{"compound": "cubic I6 Rb2 Re1", "space_group": "Fm-3m, #225", "method": "hybrid DFT (HSE06)", "remark": "not the ground state; doubtful", "directional harmonic mean hole mass ⟨1/mh*⟩⁻¹ [m_e]": 0.908}
{"compound": "tetragonal Al1 Ni2 V1(110)", "space_group": "P4/mmm, #123", "system": "9.3 Å film", "method": "hybrid DFT (HSE06)", "remark": "doubtful: the cells may be in different spin or electronic states, so their differences needn't come from the stated change", "density of states within about 0.2 eV of the Fermi energy [states/eV per atom]": 0.584}
{"compound": "CaMg5Ga2", "space_group": "Immm", "method": "DFT (PBEsol)", "density of states within about 0.2 eV of the Fermi energy [states/eV per atom]": 0.367}
{"compound": "ZrAuIn", "space_group": "F-43m", "system": "(110) surface, 11.3 Å film", "method": "optB88-vdW", "work function [eV]": 4.34}
{"compound": "Rh2O3", "space_group": "Pbcn", "measured": "Rh2O3 (I, R-3c): band gap = 1.4 eV", "method": "hybrid DFT (HSE06)", "calculated largest spacing between adjacent energy levels near the Fermi level [eV]": 2.597, "calculated energy gap between occupied and unoccupied states [eV]": 2.597}
{"compound": "tetragonal As1 Bi1 Li2 Mg2", "space_group": "P-4m2, #115", "method": "DFT (PBEsol)", "B0 [GPa]": 41}
{"compound": "elpasolite Rb2KNiF6", "system": "neutral K vacancy, 40-atom cell, from the pure elements", "method": "DFT (PBEsol)", "E_form [eV]": 3.34}
{"compound": "tetragonal Mo1 Pt3", "space_group": "P4/mmm, #123", "system": "neutral Pt vacancy (next to 12 Pt), 36-atom cell", "method": "DFT (r2SCAN)", "average outward relaxation of the first-neighbor shell around the defect [Å]": -0.039, "maximum displacement of a host atom from its unrelaxed position [Å]": 0.071}
{"compound": "hexagonal C1 Sb1 Ti2(10-10)", "space_group": "P6_3/mmc, #194", "system": "8.3 Å film", "method": "hybrid DFT (HSE06)", "density of states within about 0.2 eV of the Fermi energy [states/eV per atom]": 0.653}
{"compound": "orthorhombic Fe1 Nb8(010)", "space_group": "Fmmm, #69", "system": "19.4 Å film", "method": "DFT (PBEsol)", "work function [eV]": 4.02}
{"compound": "orthorhombic Ge3 Mg6 Si1", "space_group": "Amm2, #38", "method": "PET-OMAD-S (machine-learned potential)", "average volume per atom [Å³/atom]": 19.6}
{"compound": "orthorhombic Cd2 Hg1 Te3(010)", "space_group": "Pmn2_1, #31", "system": "13.8 Å film", "method": "mBEEF", "remark": "doubtful: it includes the strain energy of another functional's geometry", "surface energy per unit area [J/m^2]": 0.11}
{"compound": "monoclinic S2 Se2 Sn1 V1", "space_group": "P2/m, #10", "system": "nanosheet, 1 layer", "method": "vdW-DF-C09", "work function [eV]": 5.68}
{"compound": "LiMgN", "space_group": "F-43m", "system": "Cd substituting for Li, 1 in 16", "method": "rVV10", "remark": "doubtful", "cell spin magnetic moment [Bohr magnetons]": 0.185, "highest spin magnetic moment among all atomic sites [Bohr magnetons]": 0.011}
{"compound": "cubic Co1 Ga1 Mn1 Rh1(110)", "space_group": "F-43m, #216", "system": "8.2 Å film", "method": "hybrid DFT (HSE06)", "density of states within about 0.2 eV of the Fermi energy [states/eV per atom]": 0.363, "degree of spin polarisation around EF [%]": 8.11, "highest spin magnetic moment among all atomic sites [Bohr magnetons]": 4.178}
{"compound": "MgCd2Se3", "space_group": "Cc", "method": "DFT (PBEsol)", "me* [m_e]": 0.11}